DFT results

α-lanthanum sesquisulfide by r²SCAN → shear modulus 35 GPa, Young's modulus 91 GPa
yttrium ruthenium telluride (Y7Ru2Te2) (space group Imm2) by r²SCAN → shear modulus 33 GPa, Young's modulus 86 GPa
Li16Mn7HfTe8O48 (space group R3) by r²SCAN+U → shear modulus 114 GPa, Young's modulus 275 GPa
MgMnB2O5 (space group P-1) by r²SCAN+U → shear modulus 52 GPa, Young's modulus 138 GPa
Sr3V2O8 (strontium orthovanadate) (space group R-3m) by r²SCAN → shear modulus 39 GPa, Young's modulus 102 GPa
Rb2CaCl4 (space group I4/mmm) by r²SCAN → shear modulus 10 GPa, Young's modulus 25 GPa
hafnium nickel antimonide (Hf3Ni3Sb4) (space group I-43d) by r²SCAN+rVV10 → shear modulus 75 GPa, Young's modulus 190 GPa
gallium aluminum arsenide (GaAl2As3) (space group Cc) by r²SCAN → shear modulus 46 GPa, Young's modulus 114 GPa
Sc2Ir3Al intermetallic (space group P-3m1) by r²SCAN → shear modulus 108 GPa, Young's modulus 275 GPa
cesium dysprosium zinc selenide (CsDyZnSe3) (space group Cmcm) by r²SCAN+rVV10 → shear modulus 20 GPa, Young's modulus 48 GPa
Pt5GaSi (space group P4/mmm) by r²SCAN → shear modulus 83 GPa, Young's modulus 222 GPa
Ce2O2Te (cerium oxytelluride) (space group I4/mmm) by r²SCAN → shear modulus 36 GPa, Young's modulus 92 GPa